crystal & system & functional & average DOS within approximately ±0.2 eV of the Fermi level [states/eV per atom] \\
\hline
hexagonal close-packed elemental sodium & (0001) surface plane, 12.4 Å thick layer & RPBE & 0.499 \\